Task: estimate the scalar-relativistic r2SCAN result for an isolated pair of neutral Ar and Ca atoms (lowest electronic state found, spin-unrestricted).
Answer: net number of unpaired spins (2.6 Å apart) 0.00, net number of unpaired spins (2.8 Å apart) 0.00, net number of unpaired spins (3 Å apart) 0.00, net number of unpaired spins (3.25 Å apart) 0.00, net number of unpaired spins (3.5 Å apart) 0.00 and net number of unpaired spins (3.75 Å apart) 0.00

Q: What does r2SCAN + spin-orbit coupling give for As1 Pd1 S1 in P213 (at the r2SCAN equilibrium geometry)?
A: The ballistic conductance per area (across the (001) plane) is 0.326 ×10¹⁵ S/m², the ballistic conductance per area (across the (110) plane) is 0.342 ×10¹⁵ S/m² and the ballistic conductance per area (across the (111) plane) is 0.359 ×10¹⁵ S/m².

Q: What does harmonic transition-state theory on rev-vdW-DF2 give for NH2N* → NHN* + H* on Rh(211) (remark: this method missed its lab check on barriers)?
A: The log10 of the forward rate constant in s⁻¹ (200 °C) is 8.3, the log10 of the forward rate constant in s⁻¹ (300 °C) is 9.0, the log10 of the forward rate constant in s⁻¹ (400 °C) is 9.5 and the log10 of the backward rate constant in s⁻¹ (300 °C, per site at unit coverages) is 4.0.

Task: estimate the PBE0-D3(BJ)//ωB97X-D3(BJ) result for the electron-induced ion-pair dissociation of gaseous Co(CO)3 into CO⁺ and Co(CO)2⁻ (remark: not checked against measurements; a ground state's spin is unsure).
Answer: thermochemical threshold energy at 0 K 14.52 eV

Task: estimate the LAK on r2SCAN geometries result for an O atom (bonded to 1 In and 2 Ga; 2.94 Å from the defect) at an O vacancy (charge +2; the missing O was bonded to 2 In and 2 Ga; nearest metals In at 2.1 Å, Ga at 2.4 Å, Ga at 2.5 Å, In at 2.5 Å and Ga at 3.6 Å) in amorphous indium-gallium oxide (1:2 In:Ga) (remark: such values missed their lab check; a learned potential made the glass).
Answer: quadrupole coupling C_Q of ¹⁷O 5.04 MHz

Q: What does r2SCAN ΔSCF on r2SCAN+rVV10 geometries give for a surface Ga atom (bonded to 3 O, and to Cl of the adsorbate; 1.1 Å below the adsorbate-free surface's top heavy atom) beside reacted Si2Cl6 (split into Cl5Si2 (on O and Zn) and Cl (on Ga)) on bare amorphous InGaZnO4 substrate (adsorbed at an areal density of 0.86/nm²) (remark: its lab check passed, but had no case like this; one small patch, and a learned potential made the glass; its calibration, in a metal, may not carry over; other products may be lower)?
A: The core-level Ga 2p3/2 binding energy (from the vacuum level of the adsorbate-free surface, calibrated to one measured line) is 1123.72 eV.

Q: What does RPBE + dilute-defect thermodynamics with r2SCAN vibrations give for Sc_Al–Al_i defect pair in intermetallic ScAl in Pm-3m (most stable of the geometries considered) (remark: not checked against measurements)?
A: The log10 of the equilibrium concentration per lattice site at 400 °C (stoichiometric crystal) is -21.6, the log10 of the equilibrium concentration per lattice site at 400 °C (0.2 at.% excess Al) is -23.1 and the log10 of the equilibrium concentration per lattice site at 400 °C (0.2 at.% excess Sc) is -20.3.

Task: estimate the PBE0-D3(BJ)//ωB97X-D3(BJ) result for the gas-phase dissociative electron attachment e⁻ + AlMe2(NMe2) → AlMe2 + NMe2⁻ (remark: not checked against measurements).
Answer: thermochemical threshold energy at 0 K 3.45 eV

Q: What does HSE06 on r2SCAN geometries give for 4H-SiC (P63mc) with Sb on 2.78% of the C sites (1.3×10²¹ cm⁻³) (periodic array of neutral dopants, site beside 4 Si (hexagonal), at the undoped r2SCAN lattice, site symmetry 3m, no spin-orbit coupling) (remark: not checked against measurements; another form is close in energy, and other methods may prefer it; the valence band edge is ill-defined)?
A: The calculated mean energy of the lowest impurity band in the gap (above the valence band edge) is 0.09 eV, the calculated bottom of the lowest impurity band in the gap (above the valence band edge) is -0.11 eV, the calculated top of the lowest impurity band in the gap (above the valence band edge) is 0.69 eV, the filling of the lowest impurity band in the gap is 100 %, the share on Sb of the lowest impurity band in the gap is 30 % and the share on Sb's neighbors of the lowest impurity band in the gap is 12 %.

Task: estimate the PBEsol at r2SCAN's lattice result for B on Si's site next to C on O's site in alpha-quartz SiO2 in P3221 (charge +1, C1 symmetry, local vibrational mode: the 2nd highest of 4) (remark: its lab check passed, but had no case like this).
Answer: harmonic wavenumber 1451 cm-1

Task: estimate the DD-PBE0 result for oxygen vacancy in amorphous indium–gallium–zinc oxide (In:Ga:Zn atomic ratio 5:1:6) (162-atom supercell, sample 2) (remark: a learned potential made the glass; not checked against measurements; corrected for the glass's own relaxation).
Answer: long-range migration barrier from the deepest site (charge +2) 1.59 eV

Task: estimate the r2SCAN result for a substitutional titanium impurity at the silicon site neighboring antisite carbon on the silicon sublattice in 4H-silicon carbide (4H polytype, charge 0, C1 symmetry, local vibrational mode: the 2nd highest of 5 found about its light atoms, mostly of atoms other than the defect's C, in a phonon gap) (remark: the defect has a further local mode, which wasn't calculated).
Answer: share of the mode's kinetic energy (on a C 1.66 Å from the defect's C) 0.23, share of the mode's kinetic energy (on a nearby C) 0.19, share of the mode's kinetic energy (on a C 1.69 Å from the defect's C) 0.10, share of the mode's kinetic energy (on a C 1.63 Å from the defect's C) 0.08, share of the mode's kinetic energy (on a C 1.70 Å from the defect's C) 0.04 and share of the mode's kinetic energy (on a nearby Ti) 0.02

Task: estimate the optB88-vdW//r2SCAN+rVV10 result for the reaction [C5H13O2Si]* + Ru(tmm)(CO)3 → [C5H13O2Si]Ru(tmm)(CO)2* + CO (Ru(tmm)(CO)3 = tricarbonyl(trimethylenemethane)ruthenium) at a full inhibitor layer of trimethoxy(propyl)silane (bound by Si(nPr)(OMe)3 + H* → SiC5H13O2* + CH4O; 2.3 per nm²), less one molecule per cell, on hydroxylated monoclinic ZrO2(-111), with 4.5 bridging OH per nm² (1.33 nm² cell) (remark: not checked against measurements; from a constrained structure, not a true saddle).
Answer: transition-state energy (relative to the separated reactants) 2.37 eV and activation barrier (from the adsorbed state) 3.60 eV

Task: estimate the ωB97M(2)//PBE0-D3(BJ) result for gaseous RuOF (remark: a ground state's spin is unsure).
Answer: energy of the quartet relative to the doublet 48.0 kJ/mol

Q: What does r2SCAN+rVV10 give for N2H4 adsorbed on fluorinated monoclinic HfO2(-111), with 18.3 F per nm² (coverage 0.76 per nm², intact) (remark: the surface is metastable, as it has a lower form; a bond of the surface opens)?
A: The deformation energy of the surface is 0.95 eV, the deformation energy of the adsorbate is 0.23 eV, the interaction energy of the deformed adsorbate and surface is -2.88 eV, the nonlocal dispersion term of the adsorption energy is -0.28 eV, the zero-point energy change on adsorption is 0.14 eV and the highest harmonic wavenumber of the adsorbate is 3538 cm-1.

Q: What does HSE06 give for interstitial Ti in As2Se3 in C2/m (remark: a lower state may be missing; the guest may have taken a host atom's site; less sure for a partly filled d or f shell; a charge may not be stable; this method missed its lab check)?
A: The transition level above valence band (+4/+3) is 0.24 eV and the transition level below conduction band (+4/+3) is 0.78 eV.

Task: estimate the ωB97M-V/C-PCM//B3LYP-D4 result for the aqueous cleavage of the Si-C bond of Si(OH)3-CH2SiH3 (a cluster model of SiC or SiCO) by water (3 further explicit waters, in pure water, an alternative to the lowest path found, dissociative path) (remark: this method missed its lab check).
Answer: Gibbs energy barrier at 25 °C (largest rise from the reactants or any minimum reached first) 206.4 kJ/mol

Q: What does optB86b-vdW on r2SCAN geometries give for Mg migration by the vacancy mechanism in NiAl in Pm-3m (on Al's site, paired with a vacancy of Al) (remark: not checked against measurements)?
A: The solute-vacancy binding energy (positive if they attract) is 0.09 eV.

Q: What does PBEsol + Boltzmann transport with a constant mean free path give for Li13Sn5 in P-3m1 (r2SCAN structure) (remark: the same calculation in r2SCAN missed its lab check; so anisotropic that a polycrystal's value can lie far from the mean)?
A: The ordinary weak-field Hall coefficient at 295 K (negative if electron-like) (field along a) is 4.82 ×10⁻¹⁰ m³/C, the ordinary weak-field Hall coefficient at 295 K (negative if electron-like) (field along c) is 2.52 ×10⁻¹⁰ m³/C and the ordinary weak-field Hall coefficient at 295 K (negative if electron-like) (averaged over directions) is 4.05 ×10⁻¹⁰ m³/C.

Q: What does r2SCAN+rVV10 on rev-vdW-DF2 geometries give for an ordered monolayer of the alkyne C20H38 (R-C≡CH → RCC* + ½ H2, R = octadecyl) on clean Mo(110) single-crystal surface (4.77 molecules per square nanometre, with 1 in the computational cell) (remark: not checked against measurements)?
A: The reaction energy per molecule (from the uncoated surface and the gas, negative if favourable) is -5.10 eV and the work function of the uncoated surface is 4.76 eV.

Task: estimate the PBEsol ΔSCF on r2SCAN+rVV10 geometries result for an F atom (in CF; bonded to C) of reacted CF2 (split into CF (on Ni and Si) and F (on Si)) on NiSi(010) (clean surface, Pnma indexing, b = shortest axis) (adsorbed at an areal density of 0.89/nm²) (remark: its lab check passed, but had no case like this; the thin slab distorts; the surface is metastable, as it has a lower form; other products may be lower).
Answer: core-level F 1s binding energy (from the Fermi level, calibrated to one measured line) 685.19 eV

Task: estimate the ωB97M-V//ωB97X-D3(BJ) result for the gas-phase dissociation ZrCp2Me2⁺ → ZrCpMe2⁺ + Cp (remark: not checked against measurements).
Answer: dissociation energy at 0 K 2.58 eV

Task: estimate the r2SCAN+rVV10 result for the reaction O-H* + Ru(chd)(CO)3 → O-Ru(CO)3(chd·H)* (Ru(chd)(CO)3 = tricarbonyl(1,3-cyclohexadiene)ruthenium) on amorphous Al2O3 with 7.2 OH per nm² (1.11 nm² cell) (remark: one patch of a glass that a learned potential made; the slab has a lower form).
Answer: H-C distance at the transition state (a bond that the reaction forms) 1.23 Å, Ru-O distance at the transition state (a bond that the reaction forms) 3.18 Å, O-H distance at the transition state (a bond that the reaction breaks) 1.75 Å and lower bound on the transition state's imaginary frequency 53 cm-1

Task: estimate the ωB97M-V//ωB97X-D3(BJ) result for the gas-phase dissociative electron attachment e⁻ + TeCl(OMe) → TeCl + OCH3⁻ (remark: not checked against measurements).
Answer: thermochemical threshold energy at 0 K 0.67 eV